{"compound": "CrCoNi6", "space_group": "I4/mmm", "method": "PET-OMat-S (machine-learned potential)", "formation energy from the elements [eV per atom]": 0.0}
{"compound": "Co6Sn5Al", "space_group": "Cmmm", "method": "MACE-MPA-0 (machine-learned potential)", "formation energy from the elements [eV per atom]": 0.0}
{"compound": "infinite-layer CaCuO2", "method": "DFT-LDA", "formation energy from the elements [eV per atom]": -2.3}
{"compound": "GaInPAs", "space_group": "I-4m2", "method": "MACE-MPA-0 (machine-learned potential)", "formation energy from the elements [eV per atom]": -0.3}
{"compound": "Al8Ge", "space_group": "I4/mmm", "method": "r²SCAN+rVV10", "formation energy from the elements [eV per atom]": 0.1}
{"compound": "SbSe2", "space_group": "C2/m", "system": "initial structure: C2", "method": "HSE06+D3(BJ)", "remark": "doubtful: it includes the strain energy of another functional's geometry", "formation energy from the elements [eV per atom]": -0.2}
{"compound": "Y3ZrO", "space_group": "Pm-3m", "method": "HSE", "formation energy from the elements [eV per atom]": -1.1}
{"compound": "Ru2NiCu5", "space_group": "P3m1", "method": "r²SCAN", "formation energy from the elements [eV per atom]": 0.2}
{"compound": "PdIn6", "space_group": "P4/mmm", "method": "HSE", "formation energy from the elements [eV per atom]": -0.2}
{"compound": "Ti2ZrSnS8", "space_group": "P2/m", "method": "rev-vdW-DF2", "formation energy from the elements [eV per atom]": -1.2}
{"compound": "Mg2CdZnS4", "space_group": "P3m1", "method": "MACE-MPA-0 (machine-learned potential)", "formation energy from the elements [eV per atom]": -1.1}
{"compound": "BaCu2Si", "space_group": "R3m", "method": "HSE", "formation energy from the elements [eV per atom]": -0.2}